Within ωB97X-D3(BJ), the gas-phase protolysis Ru(Me-amd)2(CO)2 + CH3OH → Ru(Me-amd)(CH3O)(CO)2 + HMe-amd (HMe-amd: N,N'-dimethylacetamidine, Me-amd: N,N'-dimethylacetamidinate) is found to have an activation entropy at 298 K and 1 bar relative to the separated reactants on the singlet surface of -184.9 J/(mol K) and a vibrational zero-point component of Δ‡H on the singlet PES referenced to the separated reactants of 6.9 kJ mol⁻¹.
Within ωB97X-D3(BJ), the gas-phase addition Mo((CH3)3CN)2Cl2 + SiH2Cl2 → Mo(SiH2ClNC(CH3)3)((CH3)3CN)Cl3 is found to have an activation entropy at 298 K and 1 bar relative to the separated reactants on the singlet surface of -211.2 J/(mol K) and a vibrational zero-point component of Δ‡H on the singlet PES referenced to the separated reactants of 7.8 kJ mol⁻¹.
Within ωB97X-D3(BJ), the gas-phase protolysis HfF4 + CH3C(O)OH → Hf(CH3C(O)O)F3 + HF is found to have an activation entropy at 298 K and 1 bar relative to the separated reactants on the singlet surface of -161.2 J/(mol K) and a vibrational zero-point component of Δ‡H on the singlet PES referenced to the separated reactants of -2.1 kJ mol⁻¹.
Within ωB97X-D3(BJ), the gas-phase protolysis MoH2(EtCp)2 + N2H4 → MoH(NH2NH)(EtCp)2 + H2 is found to have an activation entropy at 298 K and 1 bar relative to the separated reactants on the singlet surface of -178.7 J/(mol K) and a vibrational zero-point component of Δ‡H on the singlet PES referenced to the separated reactants of -3.8 kJ mol⁻¹.
Within ωB97X-D3(BJ), the gas-phase protonolysis Al(CH₃CH(CH₃)O)(CH₃)₂ + HI → Al(CH₃CH(CH₃)O)(CH₃)I + CH₄ is found to have an activation entropy at 298 K and 1 bar relative to the separated reactants on the singlet surface of -161.5 J/(mol K) and a vibrational zero-point component of Δ‡H on the singlet PES referenced to the separated reactants of 2.0 kJ mol⁻¹.
the homogeneous gas-phase silylation step ScBr₃ + Si₂Cl₆ → Sc(SiCl₃)Br₂ + SiBrCl₃ was studied in ωB97X-D3(BJ), where its activation entropy at 298 K and 1 bar relative to the separated reactants on the singlet surface equals -196.9 J/(mol K) and its vibrational zero-point component of Δ‡H on the singlet PES referenced to the separated reactants equals 2.2 kJ mol⁻¹.
the protolytic elimination of CH₄ from W(CH₃)₆ + HCOOH to form W(HCOO)(CH₃)₅ in the gas phase was studied in ωB97X-D3(BJ), where its activation entropy at 298 K and 1 bar relative to the separated reactants on the singlet surface equals -207.8 J/(mol K) and its vibrational zero-point component of Δ‡H on the singlet PES referenced to the separated reactants equals 3.9 kJ mol⁻¹.